First-principles data

When monoclinic TlAgFeCl5 [C2/c] is calculated with r2SCAN+U+rVV10, the effective mass of holes in the c direction is 1.1 m0, the m*h,b is 11 m0 and the hole effective mass along a* is 22 m0.
We ran HSE06 hybrid DFT on GaMo3S6 [Imm2] and found that its calculated band-gap energy is 1.71 eV.
We ran r2SCAN meta-GGA on W-phase YMgZn2 and found that its Y 4d PDOS at EF (states/eV/Y atom) is 0.62 and its Zn 3d PDOS at EF (states/eV/Zn atom) is 0.007.
When rhombohedral NiTi4(PO4)6 [R-3] is calculated with r2SCAN+U shifted to the HSE06 gap, the E_onset (direct absorption, α = 1/μm) is 4.55 eV, the calculated excess of the optical onset over the energy gap is 0.21 eV, the E_onset (direct absorption, α = 10/μm) is 4.72 eV, the direct contribution to the absorption coefficient at 589 nm is 0.00 per μm and the ideal solar conversion efficiency of a 0.5 micron thick PV cell without phonon-assisted absorption is 0.0 %.